Formula & Space group & Method & Volume per atom [Å³ per atom] \\
\hline
Ba2Mg3Ge & R-3m & AM05 & 29.1 \\